First-principles data

According to r2SCAN meta-GGA, Na2Co3S4 (Cm) has a cell volume per atom of 19.2 Å3/atom.